Computed values

Compound	Symmetry	Case	Functional	Remark	Result
gaseous ZnCl(OCH2CF3)	-	name: chloro(2,2,2-trifluoroethoxo)zinc	binary-encounter-Bethe (BEB) theory on G0W0 levels//ωB97X-D3(BJ)	not checked against measurements	σ_ion (total, electron impact, 100 eV) 14.7 Å²; σ_ion (total, electron impact, 200 eV) 13.0 Å²; σ_ion (total, electron impact, 500 eV) 8.56 Å²; σ_ion (total, electron impact, 1000 eV) 5.47 Å²
O vacancy near where Al2O3 meets the (0001) face of 4H-SiC	-	0.8 Å into the a-Al2O3 from interface 1, (0001) Si face of 4H-SiC in contact with Al2O3	TASK	one site in one model; includes a wider rearrangement of the stack; a lower structure may be missing; the same calculation in HSE06 missed its lab check	Et − Ev (+2/0), 4H-SiC 0.71 eV
bare TiN film surface, (100) orientation	-	reaction SiCl3* → SiCl2* + Cl* (further dissociation; following Si2Cl6 → SiCl3* + SiCl3*; the grafted Si is bonded to no atom of the surface; SiCl3 = trichlorosilyl), surface cell area 1.16 nm²	r²SCAN+rVV10	its electronic state is in doubt	Bader charge of the reacting Ti atom at the transition state 1.86 e; Bader charge of the reacting Si atom at the transition state 1.40 e; Bader charge of the reacting Cl atom at the transition state -0.68 e
In-Ga-Zn oxide (amorphous, 1:1:2 metal atomic ratio)	-	O atom (bonded to 1 Ga and 2 Zn; 3.66 Å from the defect) at interstitial H (charge -1; as a hydroxyl; nearest metals Zn at 2.5 Å, Ga at 2.5 Å, Zn at 2.6 Å, Ga at 2.7 Å and Zn at 2.8 Å)	LAK on r²SCAN geometries	such values missed their lab check; a learned potential made the glass; metals trap two of the electrons, and in HSE06 such forms are almost never as stable as charge +1; includes a lasting rearrangement of the glass	nuclear quadrupole coupling constant C_Q of ¹⁷O 4.27 MHz
cubic intermetallic OsAl	Pm-3m	vacancy-mediated migration of Sc, begun from Sc on an Os site and an Os vacancy, lowest pair configuration with Sc relocated to an Al site	PBEsol on r²SCAN geometries	not checked against measurements; the host rearranges differently round the pair and the lone vacancy	impurity–vacancy binding energy (positive if attractive) 0.17 eV
amorphous GaZnO_x (Ga/Zn = 2/1)	-	Zn atom (bonded to 4 O; 3.49 Å from the defect) at an O vacancy holding two H (charge 0; as two H on metals; the missing O was bonded to 3 Ga; nearest metals Ga at 1.8 Å, Ga at 2.1 Å, Ga at 2.2 Å, Zn at 3.4 Å and Ga at 3.5 Å)	DFT (r2SCAN)	such values missed their lab check; a learned potential made the glass	⁶⁷Zn quadrupole coupling C_Q (eQV_zz/h) -15.6 MHz; electric-field-gradient (EFG) asymmetry η 0.39
h-boron nitride	P6_3/mmc	N-on-B antisite defect (N(B)), net magnetization 1 μB (q = +1), 0 μB (q = 0)	HISS	-	mass-weighted lattice relaxation ΔQ between the +1 and 0 charge states 1.71 amu^½ Å; largest single-atom relaxation between charge states +1 and 0 0.39 Å
Cl-covered Si(111) at 5.2 Cl atoms/nm², starting from the clean (2×2) reconstruction with adatoms and rest atoms	-	reaction Cl(g) → Cl(surface), surface unit cell of 1.53 nm²	HSE06//r²SCAN+rVV10	r2SCAN+rVV10 missed its lab check on metals; a rebuilt layer, which a real surface needn't reach	average reaction energy from zero to this coverage -3.89 eV
otherwise H-terminated Ge(110)	-	band of the bend of SH bonded to Ge (one mode per cell) at the reacting site after the step H2S(g) → SH* + H* (at two bonded surface atoms (bare Ge and bare Ge)), 1.4 nm² supercell	r²SCAN+rVV10	not checked against measurements; the product may have lower forms	infrared intensity per cell for polarization perpendicular to the surface 0.3 km/mol
orthorhombic intermetallic Lu2Ni2In	Cmmm	upper face (010), I along [001], single grain, diffuse surfaces (p = 0), lattice parameters with a less than b	r²SCAN + a Boltzmann size-effect model	not checked against measurements; its bulk resistivity comes from a calculation that missed its lab check	electrical resistivity as a 5 nm thin film at 295 K 16.3 μΩ cm; electrical resistivity as a 10 nm thin film at 295 K 14.4 μΩ cm; electrical resistivity as a 20 nm thin film at 295 K 13.3 μΩ cm
the gas-phase protolysis WO(OH)Cl3 + H2O → WO(OH)2Cl2 + HCl	-	-	transition-state theory with Eckart tunneling on PW6B95-D3(BJ)//ωB97X-D3(BJ)	the same calculation in ωB97M-V missed its lab check on rates	log₁₀[k∞(100 °C)/(cm³ molec⁻¹ s⁻¹)] -14.9; log₁₀[k∞(200 °C)/(cm³ molec⁻¹ s⁻¹)] -14.7; log₁₀[k∞(300 °C)/(cm³ molec⁻¹ s⁻¹)] -14.6; log₁₀[k∞(400 °C)/(cm³ molec⁻¹ s⁻¹)] -14.4
gallium(III) nitride	-	interstitial Pt atom (Pt(i)), charge +3, spin 1/2, about C1 symmetry, nucleus: Ga with 4 N at 1.93 to 1.98 Å, 4.32 Å from the atom with the most spin	r²SCAN on HSE06 geometries	this charge is never the stable one	⁶⁹Ga nuclear quadrupole coupling eQV_zz/h 21.4 MHz; local spin population from Voronoi analysis 0.028 electrons
In-Ga-Zn oxide (amorphous, 3:1:1 metal atomic ratio)	-	O atom (bonded to 3 In and 1 Zn; 3.13 Å from the defect) at an O vacancy (charge 0; the missing O was bonded to 2 In and 1 Ga; nearest metals In at 1.4 Å, Ga at 1.8 Å, In at 2.9 Å, In at 3.3 Å and Zn at 3.5 Å)	LAK on r²SCAN geometries	such values missed their lab check; a learned potential made the glass; includes a lasting rearrangement of the glass	nuclear quadrupole coupling constant C_Q of ¹⁷O 2.23 MHz
cubic ruthenium monosilicide	Pm-3m	pure shear stress on the (112) plane in the [-1-11] direction	RPBE	past the first instability in r2SCAN	τ_true at shear strain γ = 17.5% 16.5 GPa; τ_true at shear strain γ = 21% 16.6 GPa; τ_true at shear strain γ = 24.5% 16.2 GPa
N/Ir(110) (single adatom)	-	-	DFT-PBEsol	-	adatom–Ir bond length (shortest) at the most stable site 1.83 Å; height h at the preferred adsorption site, above the top atom of the clean surface 1.27 Å; Bader charge at the lowest-energy site -0.67 e; size of the adatom's Hirshfeld spin moment at its lowest-energy binding site 0.00 μ_B
gaseous Se(NMe2)(OH)	-	name: (dimethylamido)(hydroxo)selenium	G0W0@ωB97X-D3(BJ)//ωB97X-D3(BJ)	not checked against measurements	binding energy of occupied level 13, counted from the highest, with levels of like energy grouped 22.7 eV; binding energy of occupied level 14, counted from the highest, with levels of like energy grouped 23.3 eV; binding energy of occupied level 15, counted from the highest, with levels of like energy grouped 28.4 eV; binding energy of occupied level 16, counted from the highest, with levels of like energy grouped 31.0 eV